First-principles data

Ca4TiN4 [P-1], (101) surface, ending in Ca over CaN / DFT (r2SCAN) / surface energy γ: 1.11 J m-2
AlTaO4 [C2/m], (001) surface, ending in 2 O over Al / DFT (r2SCAN) / surface energy γ: 0.94 J m-2
shcherbinaite (V2O5), (001) facet, outermost layer O, subsurface V / r2SCAN+rVV10 / surface energy γ: 0.26 J m-2
(010)-oriented orthorhombic Bi5 K6 Zn1 surface [Pmmn], outermost layer K, subsurface Bi / r2SCAN+rVV10 / surface energy γ: 0.26 J m-2
(001)-oriented orthorhombic Ag1 Ba1 La1 S3 surface [Cmcm], outermost layer a half-occupied layer of BaAgS, subsurface S / r2SCAN+rVV10 / surface energy γ: 0.79 J m-2
(120)-oriented orthorhombic Ag2 Hg1 S4 Si1 surface [Pmn21], outermost layer Ag, subsurface S, Hg (out of HgS), S (out of HgS) and S / DFT (r2SCAN) / surface energy γ: 0.22 J m-2
(110)-oriented tetragonal Be1 Cd4 Se5 surface [I-4], outermost layer a half-occupied layer of Se, subsurface Cd / r2SCAN+rVV10 / surface energy γ: 0.61 J m-2
BaBi2O6 [P-31m], (10-10) surface, ending in half a plane of BaO2 over Bi / DFT (r2SCAN) / surface energy γ: 0.95 J m-2
(102)-oriented tetragonal Cd1 Hg2 Mg1 Se4 surface [I-42m], outermost layer Cd1 Hg2 Mg1 Se4, subsurface Cd1 Hg2 Mg1 Se4 / r2SCAN+rVV10 / surface energy γ: 0.42 J m-2
(10-10)-oriented hexagonal Au1 In1 Nd1 surface [P-62m], outermost layer Nd, subsurface Au / DFT (r2SCAN) / surface energy γ: 1.21 J m-2
BaTe2 [Pnma], (001) surface, ending in Te over Ba / r2SCAN+rVV10 / surface energy γ: 0.59 J m-2
(10-11)-oriented AlB2-type MgB2 surface, outermost layer B, subsurface Mg / DFT (r2SCAN) / surface energy γ: 1.89 J m-2
(11-20)-oriented trigonal ordered Cd0.2Zn0.8S surface [P3m1], outermost layer CdZn4S5, subsurface CdZn4S5 / DFT (r2SCAN) / surface energy γ: 0.42 J m-2
(110)-oriented α-NiMoO4 surface, outermost layer 2 O, subsurface NiO / r2SCAN+U / surface energy γ: 0.54 J m-2
(100)-oriented orthorhombic C2 Ge2 La5 surface [Pbam], outermost layer La, subsurface La and GeC / DFT (r2SCAN) / surface energy γ: 0.71 J m-2
LaAl [Cmcm], (100) surface, ending in La over 2 Al / DFT (r2SCAN) / surface energy γ: 1.06 J m-2
(-111)-oriented triclinic K2 O26 Pd1 S8 surface [P-1], outermost layer a half-occupied layer of O, subsurface O / DFT (r2SCAN) / surface energy γ: 0.09 J m-2
(110)-oriented triclinic Bi3 Nb1 O7 surface [P-1], outermost layer a half-occupied layer of Bi, subsurface 2 O / DFT (r2SCAN) / surface energy γ: 0.39 J m-2
(210)-oriented tetragonal Sr1 Zn11 surface [I41/amd], outermost layer a half-occupied layer of Zn, subsurface Zn and 3 Zn / DFT (r2SCAN) / surface energy γ: 1.03 J m-2
(001)-oriented monoclinic Co1 Gd2 Ge2 surface [C2/m], outermost layer Gd, subsurface Ge / DFT (r2SCAN) / surface energy γ: 1.19 J m-2
(100)-oriented cubic Cu2 Hf1 In1 surface [Fm-3m], outermost layer a half-occupied layer of Cu, subsurface HfIn / DFT (r2SCAN) / surface energy γ: 1.79 J m-2
(100)-oriented monoclinic Ca1 Pt1 Si1 surface [P21/c], outermost layer Ca, subsurface Si / DFT (r2SCAN) / surface energy γ: 0.81 J m-2
(10-1)-oriented monoclinic Nb2 Ni1 P1 surface [P21/m], outermost layer Ni, subsurface Nb / DFT (r2SCAN) / surface energy γ: 2.67 J m-2
Na3NiH5 [Cmcm], (111) surface, ending in Na over Na and 2 H / DFT (r2SCAN) / surface energy γ: 0.42 J m-2
MnCu3 [Pm-3m], (111) surface, ending in MnCu3 over MnCu3 / DFT (r2SCAN) / surface energy γ: 1.45 J m-2
(100)-oriented monoclinic As1 Ir1 S4 surface [C2/m], outermost layer S, subsurface S and IrAs / r2SCAN+rVV10 / surface energy γ: 0.18 J m-2
(100)-oriented tetragonal HfO2 surface, outermost layer a half-occupied layer of HfO2, subsurface HfO2 / DFT (r2SCAN) / surface energy γ: 1.48 J m-2
(101)-oriented tetragonal Mg1 Rh2 Sc3 surface [P4/mmm], outermost layer Rh, subsurface Sc / DFT (r2SCAN) / surface energy γ: 1.70 J m-2
(001)-oriented orthorhombic La1 Rh1 Si2 surface [Cmcm], outermost layer La1 Rh1 Si2, subsurface La1 Rh1 Si2 / DFT (r2SCAN) / surface energy γ: 1.30 J m-2
(100)-oriented monoclinic Cd1 Cu2 S2 Si1 Te2 surface [C2], outermost layer a half-occupied layer of Cu, subsurface Te / DFT (r2SCAN) / surface energy γ: 0.27 J m-2
(11-20)-oriented rhombohedral Mg3 Rh4 Sb1 surface [R-3m], outermost layer Mg3 Rh4 Sb1, subsurface Mg3 Rh4 Sb1 / DFT (r2SCAN) / surface energy γ: 1.63 J m-2
Mo2B3 [Cmcm], (110) surface, ending in Mo over Mo and B / DFT (r2SCAN) / surface energy γ: 2.92 J m-2